First-principles data

LiBiO3 (No. 161), on the lattice of LiNbO3 by SCAN => computed band gap 1.4 eV [measured: unstrained LiBiO3 (Pccn): optical gap = 1.7 eV (diffuse reflectance)]
Au3In (No. 65) by GGA-PBEsol => computed band gap 0.0 eV